Ti4Fe3Ni [Pmmm]
functional: r2SCAN with spin–orbit coupling
magnetocrystalline anisotropy coefficient: 0.064 MJ/m³
MCA energy: 0.014 meV per magnetic atom

Si2(CN2)N2 [Aea2], interstitial W
functional: r2SCAN with HSE06 band edges
remark: further charges may be stable
transition level ε(+3/+2) measured from the VBM: 0.42 eV

MgIrAuZn [Pmmm]
functional: r²SCAN
abs(C_Q) for Ir: 195 MHz
highest Ir NQR frequency: 102 MHz
principal EFG component V_zz at the Au site: 34.3 ×10²¹ V/m²
EFG asymmetry parameter η at the Au site: 0.07
abs(C_Q) for Au: 453 MHz
highest Au NQR frequency: 227 MHz

TiGa3 contact on In2AsP (110)
functional: r2SCAN with HSE06 band edges
remark: this method failed its lab check
Φ_Bn: -0.10 eV

Sr3ScP3 [P21/c], Sc vacancy
functional: r2SCAN+rVV10 with HSE06 band edges
zero-phonon line for electron capture in charge state +3: 1.32 eV

Rb2HgTcCl6 [C2/m]
functional: r2SCAN+rVV10
abs(C_Q) for Hg: 71.5 MHz
highest Hg NQR frequency: 39.5 MHz

Sm2Zn(SO4)2(TeO3)2 [P-1], at 300 K
functional: r²SCAN
lattice thermal conductivity κ_L in the a direction: 2.6 W/(m·K)
κ_L along b: 1.9 W/(m·K)
phonon thermal conductivity parallel to c: 1.9 W/(m·K)

GeO2 [Ama2], at a temperature of 300 K
functional: r²SCAN
percentage of the inverse lifetime of heat-carrying phonons due to four-phonon collisions: 10
percentage of lattice thermal conductivity from wave-like tunnelling: 3

VFeIrGa [F-43m]
functional: r2SCAN with spin–orbit coupling
iron orbital moment m_orb for S ∥ c: 0.043 μ_B
iridium orbital moment m_orb for S ∥ c: 0.025 μ_B
iron orbital moment m_orb for S ∥ a: 0.030 μ_B

PtAgAu2Sn6 [P21/c]
functional: r²SCAN
principal EFG component V_zz at the Pt site: 9.54 ×10²¹ V/m²
EFG asymmetry parameter η at the Pt site: 0.10
principal EFG component V_zz at the Au site: 14.6 ×10²¹ V/m²
EFG asymmetry parameter η at the Au site: 0.62

PdAuGa4 [P4/mmm]
functional: r²SCAN
principal EFG component V_zz at the Au site: -2.95 ×10²¹ V/m²
EFG asymmetry parameter η at the Au site: 0.00

Y4C2Bi [Cmcm]
functional: r²SCAN
N(E_F) including spin-orbit coupling: 0.20 per eV per atom

CeVBr6 [C2/m]
functional: r2SCAN+U+rVV10 shifted to the HSE06 gap
linear absorption coefficient (direct transitions, 589 nm): 30 per μm

Cu2HgSiSe4 [I-42m], holes in the valence band
functional: HSE06 with spin–orbit coupling
largest ratio of power factor to scattering time at 300 K with a thermopower of at least 100 μV/K in magnitude: 8.5 ×10¹⁰ W/(m K² s)

P4mm BaTiO3 (210)/I-42d AgAlTe2 (110) interface
functional: r2SCAN+rVV10
interface dipole Δ: -1.38 eV

Ba12IrAu6 [R-3]
functional: r²SCAN
abs(C_Q) for Au: 180 MHz
highest Au NQR frequency: 98.8 MHz

LiYb2OsO6 [P21/c], 189Os Mössbauer spectrum
functional: r²SCAN
eQV_zz(Os): 3.30 mm/s
principal EFG component V_zz at the Os site: 4.63 ×10²¹ V/m²
EFG asymmetry parameter η at the Os site: 0.71

Rh2AuZn8 [C2/m]
functional: r²SCAN
principal EFG component V_zz at the Au site: -10.0 ×10²¹ V/m²
EFG asymmetry parameter η at the Au site: 0.30
abs(C_Q) for Au: 132 MHz
highest Au NQR frequency: 67.1 MHz

Sm3AlC [Pm-3m], CB electrons
functional: HSE
maximum power factor divided by relaxation time at 300 K: 8.5 ×10¹⁰ W/(m K² s)
maximum power factor divided by relaxation time at 600 K: 19 ×10¹⁰ W/(m K² s)
maximum power factor divided by relaxation time at 900 K: 23 ×10¹⁰ W/(m K² s)

Fe2Pd9Cu [P4/mmm]
functional: r2SCAN with spin–orbit coupling
iron orbital moment m_orb for S ∥ c: 0.066 μ_B
iron orbital moment m_orb for S ∥ a: 0.063 μ_B

NiCo3Cr8S16 [Pmm2]
functional: r²SCAN
Ni 3d electron count per atom (filled states): 8.4
barycentre of the filled part of the Ni 3d band referenced to the valence band edge E_v: -2.76 eV
Co 3d electron count per atom (filled states): 7.4
barycentre of the filled part of the Co 3d band referenced to the valence band edge E_v: -2.68 eV
Cr 3d electron count per atom (filled states): 4.7
barycentre of the filled part of the Cr 3d band referenced to the valence band edge E_v: -2.40 eV

NiRh4Cu [P4/mmm]
functional: r2SCAN with spin–orbit coupling
magnetocrystalline anisotropy coefficient: -0.87 MJ/m³
MCA energy: -0.14 meV per magnetic atom

Ir2ZrSn [P63/mmc], 193Ir Mössbauer spectrum
functional: r²SCAN
quadrupolar splitting for Ir: -3.49 mm/s
principal EFG component V_zz at the Ir site: -22.6 ×10²¹ V/m²
EFG asymmetry parameter η at the Ir site: 0.00

ZnO, rhenium-for-zinc substitution (Re_Zn)
functional: r2SCAN with HSE06 band edges
transition level ε(+4/+3) measured from the VBM: 0.34 eV
transition level ε(+4/+3) measured down from the CBM: 2.18 eV

AcOsH5 [Cmcm], 189Os Mössbauer spectrum
functional: r²SCAN
eQV_zz(Os): 33.73 mm/s
principal EFG component V_zz at the Os site: 47.4 ×10²¹ V/m²
EFG asymmetry parameter η at the Os site: 0.06

CaLa3Pt3 [R-3]
functional: r²SCAN
highest La NQR frequency: 3.43 MHz
principal EFG component V_zz at the Pt site: -17.1 ×10²¹ V/m²
EFG asymmetry parameter η at the Pt site: 0.77

C13H9NO6 [P-1]
functional: r2SCAN+rVV10 shifted to the HSE06 gap
reciprocal dispersive power: 5.5

Y3Pt2AuZn3 [P-62m], 197Au Mössbauer spectrum
functional: r²SCAN
quadrupolar splitting for Au: 0.63 mm/s
principal EFG component V_zz at the Au site: 5.93 ×10²¹ V/m²
EFG asymmetry parameter η at the Au site: 0.00

CaLa2YCo [P4/mmm]
functional: r²SCAN
electron population outside the atomic regions per formula unit: 0.13

La2O3 glass, nickel interstitial defect (Ni_i), ⟨…⟩ over sites
functional: HSE
remark: this method missed its lab check; a learned potential made the glass; often inside a band
vertical (Franck–Condon) +2 → +3 transition level above the VBM: -0.10 eV
energy separation from the vertical +2 → +3 level up to the conduction band edge: 4.87 eV

hexagonal Y2O2S [P-3m1], Cr on Y's site, in the growth that favours it most
functional: r2SCAN with HSE06 band edges
formation energy (charge +2, Fermi level at VBM): 0.49 eV

Ba3O2Cl [C2/m]
functional: r2SCAN+rVV10
Ba 5p electron count per atom (filled states): 5.8
barycentre of the filled part of the Ba 5p band referenced to the valence band edge E_v: -13.40 eV
O 2p electron count per atom (filled states): 5.3
barycentre of the filled part of the O 2p band referenced to the valence band edge E_v: -3.17 eV
Cl 3p electron count per atom (filled states): 5.7
barycentre of the filled part of the Cl 3p band referenced to the valence band edge E_v: -5.33 eV